Calculated properties

According to GGA-PBEsol, NaLiV$_{2}$O$_{6}$ (C2/c) (biaxially strained by -1% in the (001) plane) has an energy relative to the unstrained cell of 0.765 meV/atom and a mean in-plane stress, positive in tension of -0.607 GPa.
At the GGA-PBE level, ordered AlAs$_{0.5}$Sb$_{0.5}$ (P3m1) shows an elastic constant C33 of 120.9 GPa, an elastic constant C44 of 26.23 GPa, a Poisson's ratio (Hill average) of 0.259, a Vickers hardness (empirical estimate) of 4.856 GPa, a longitudinal speed of sound in a polycrystal of 5.050 km/s and a transverse speed of sound in a polycrystal of 2.878 km/s.
According to r²SCAN, Ga6SbBi5 (Cm) (-1.5% uniaxial strain along [010]) (remark: doubtful) has a density of states within about 0.4 eV of the Fermi level of 0.057 states/eV per atom.
At the GGA-PBE level, an atomically thin sheet of Sb$_{2}$OTe$_{2}$ (in-plane strain: +0.75%, biaxial) shows a calculated band gap of 0.95 eV.
According to PBE+U, CsBeNiF6 (Imma) has a lattice constant a of 6.577 Å, a lattice constant b of 7.319 Å and a lattice constant c of 9.919 Å.
According to PBEsol0, ordered In$_{0.75}$Ga$_{0.25}$N (Pm) (shear strain of +1.2% between the [010] and [100] directions) has a calculated smallest direct gap of 1.696 eV.
According to DFT-LDA, BaSrTi$_{2}$O$_{6}$ (P4/mmm) has a volume of 11.9 Å³ per atom.
According to r²SCAN, Sn4SSeTe2 (Pm) (+0.8% biaxial strain in the (001) plane) has a calculated band gap of 0.75 eV.